Simulation summary

When a Ga atom (bonded to 4 O; 3.45 Å from the defect) at an O vacancy holding two H (charge +2; as one H on metal and a hydroxyl; the missing O was bonded to 3 Ga; nearest metals Ga at 1.8 Å, Ga at 1.8 Å, Ga at 2.5 Å, Ga at 3.3 Å and Ga at 3.4 Å) in amorphous Ga-Zn mixed oxide with a molar Ga-to-Zn ratio of 5:1 is calculated with DFT-r2SCAN (remark: not checked against measurements; a learned potential made the glass; without the cell's charged background, about 0.2 eV higher per unit of positive charge; with the core hole its sign may differ), the initial-state Ga 1s core-level shift (CLS) from the mean Ga binding energy in the defect-free film is 0.49 eV and the Ga 1s binding energy shift without final-state effects, relative to the same atom in the absence of the defect is 0.10 eV.